Computed values

We ran PBEsol on Sn5C4O in Immm and found that its atomic volume is 14 Å^3/atom.
We ran r2SCAN on Fe1 N2 Ti7 in Fm-3m (remark: not the ground state) and found that its atomic volume is 14 Å^3/atom.